Computed values

AgFe4Zr5 in P4/mmm by r²SCAN with spin–orbit coupling → magnetic anisotropy constant 0.036 MJ/m³, magnetic anisotropy energy 0.0096 meV per magnetic atom
Fe6Sc2Ge3 in P-62m by r²SCAN with spin–orbit coupling → orbital moments (spins along c, Sc) -0.004 μB
Zn(V0.25Cr0.75)2O4 in Fd-3m, random mixed crystal by r²SCAN+U → net spin moment 0.00 μB/atom
OsLiNa4O6 in C2/m by DFT (r2SCAN) → field gradient Vzz (Os) 9.87 ×10²¹ V/m², field gradient's asymmetry (Os) 0.57
F-43m InAs(100) on F-43m InP(100), fit 2 by r²SCAN+rVV10 → work of separation 1.94 J/m², interface dipole -0.14 eV
YSe2O6 in P21/c by DFT (r2SCAN) → rms displacement along one axis at 298 K (Y) 0.084 Å, rms displacement along one axis at 298 K (Se) 0.089 Å, rms displacement along one axis at 298 K (O) 0.116 Å
PtYb2Ge6 in Amm2 by DFT (r2SCAN) → field gradient Vzz (Pt) -12.2 ×10²¹ V/m², field gradient's asymmetry (Pt) 0.67
fergusonite lutetium niobate, F-on-O substitution (FO), at (0.17, 0.29, 0.66), Wyckoff 8f, defect E_form minimized over allowed chemical potentials by r²SCAN with HSE06 band edges (remark: further charges may be stable) → formation energy with Fermi level in mid gap -0.61 eV
interstitial Cl at the NiSi(010)/Si(001) interface, 2D concentration of 1.69×10¹⁴ atoms per cm² by DFT (r2SCAN) (remark: another sort of site lies lower; a lone dopant may differ; an idealized interface; this method failed its lab check) → energy relative to the main interface site (as an interstitial, in the interior of Si) 2.08 eV, energy relative to the main interface site (in place of Si, in the second atomic layer of Si) -0.11 eV, energy relative to the main interface site (in place of Si, in the first atomic layer of NiSi) -0.08 eV, energy relative to the main interface site (as an interstitial, in the interior of NiSi) 3.62 eV, energy relative to the main interface site (in place of Si, in the interior of NiSi) 1.98 eV
SnHfO4 in Cmmm, Hf-on-Sn antisite (HfSn), at the allowed chemical potentials that minimize its formation energy by r²SCAN with HSE06 band edges → formation energy with Fermi level in mid gap 0.25 eV
monoclinic rubidium tantalate, vanadium-on-Ta substitution, 4i site at (0.26, 0, 0.7), under the growth conditions most favorable for the defect by r²SCAN with HSE06 band edges → formation energy with Fermi level at valence band top (charge +1) -0.02 eV, formation energy with Fermi level at valence band top (charge 0) 1.02 eV
NpAuRb2O6 in I4/mmm by DFT (r2SCAN) → field gradient Vzz (Au) 6.55 ×10²¹ V/m², field gradient's asymmetry (Au) 0.00
amorphous Sc0.8Zn0.2O1.4 on GaN by DFT (r2SCAN) (remark: a learned potential made the glass) → insulator density 4.066 g/cm³, insulator's optical permittivity 4.214
HP2-silicon disulfide, Mn-on-Si substitution (MnSi), Wyckoff 4e, fractional coordinates (0.2, 0.13, 0.66), defect formation energy minimized over allowed chemical potentials by r²SCAN with HSE06 band edges (remark: further charges may be stable) → formation energy with Fermi level in mid gap 1.19 eV
Rh5IrZn4 in P4/mmm, 193Ir Mössbauer spectrum by DFT (r2SCAN) → quadrupole splitting (Ir) -2.11 mm/s, field gradient Vzz (Ir) -13.7 ×10²¹ V/m², field gradient's asymmetry (Ir) 0.00
Mn2FeO4 in C2/c by r²SCAN+U → gap slope with pressure -8.0 meV/GPa, calculated gap slope with log volume 1.31 eV, calculated least direct gap slope with log volume 1.39 eV, log moment slope with log volume 0.19, hydrostatic bulk modulus 163 GPa
GaAlN2 in I-42d, interstitial N by r²SCAN with HSE06 band edges (remark: further charges may be stable) → transition level above valence band (+3/+2) 0.09 eV
Ag3C2O6 in P-1 by r²SCAN+rVV10 shifted to the HSE06 gap → refractive index at long wavelengths 2.77, electronic permittivity 8.76, refractive index at 589 nm 1.58, birefringence at long wavelengths 2.406, birefringence at 589 nm 1.569, onset of direct absorption at 1 per μm 1.12 eV
Ba2GeTe2S2 in P21/m by r²SCAN with spin–orbit coupling (remark: The undoped crystal's own electrons and holes change the coefficient by 10 μV/K or more up to 10¹⁸ per cm³ at 900 K, and the second set's often at heavier doping and lower temperature too. Those values hang on the gap, and on giving electrons and holes the same relaxation time. r2SCAN usually makes a gap too narrow. HSE06 gives these bands a gap of 1.49 eV) → undoped Seebeck coefficient with scattering by density of states (600 K) -16 μV/K
Cd4Te3Se in R3m, Mn-on-Cd substitution (MnCd), 3a site at x = 0, y = 0, z = 0.74, growth conditions giving the lowest defect formation energy by r²SCAN+rVV10 with HSE06 band edges → formation energy with Fermi level at valence band top (charge 0) 0.27 eV
Y2BaTe4 in Pnma, Gd-on-Y substitution (GdY), 4c site at fractional coordinates (0.06, 0.25, 0.39), growth optimized for forming this defect by r²SCAN+rVV10 with HSE06 band edges → formation energy with Fermi level at valence band top (charge 0) 0.00 eV
Y7IrSe5 in Cmc21 by r²SCAN+rVV10 → field gradient Vzz (Ir) -27.2 ×10²¹ V/m², field gradient's asymmetry (Ir) 0.39, quadrupole coupling size (Ir) 537 MHz, highest NQR line (Ir) 275 MHz
two-layer pseudowollastonite (calcium metasilicate), vacancy on the O sublattice (VO), at (0.23, 0.4, 0.39), Wyckoff 8f, defect E_form minimized over allowed chemical potentials by r²SCAN with HSE06 band edges (remark: further charges may be stable) → formation energy with Fermi level at valence band top (charge +2) -4.39 eV
Au2Rb6ICl3 in C2/m, 197Au Mössbauer resonance by r²SCAN+rVV10 → quadrupole splitting (Au) 0.30 mm/s, field gradient Vzz (Au) 2.83 ×10²¹ V/m², field gradient's asymmetry (Au) 0.25